DFT results

Calculations on an O atom (bonded to 1 Ga and 3 Zn; 3.23 Å from the defect) at an O vacancy (charge 0; the missing O was bonded to 2 In and 2 Zn; nearest metals In at 1.4 Å, Zn at 2.0 Å, Zn at 2.0 Å, Zn at 3.3 Å and Ga at 3.3 Å) in InGaZnO4 (amorphous, quench rate = 270 K/ps) with HSE06 on r²SCAN geometries (remark: such values missed their lab check; a learned potential made the glass; the structure isn't a minimum in HSE06; includes a lasting rearrangement of the glass) yield a quadrupole coupling C_Q of ¹⁷O of -3.49 MHz.